DFT results

At the MACE-MPA-0 (machine-learned potential) level, InPd2SnBi in C2/m, monoclinic shows a Voigt–Reuss–Hill shear modulus of 19.94 GPa, a Young's modulus (Voigt–Reuss–Hill average) of 54.15 GPa, a ν_VRH of 0.358, a polycrystalline longitudinal elastic wave velocity vl of 3.099 km s⁻¹, a S-wave velocity of the polycrystalline material of 1.458 km s⁻¹ and a Debye characteristic temperature from elastic data of 171.3 K.
According to PET-OMat-S (machine-learned potential), Ir2Cu2Al3 in I4mm, tetragonal has an E_form of -0.53 eV atom⁻¹.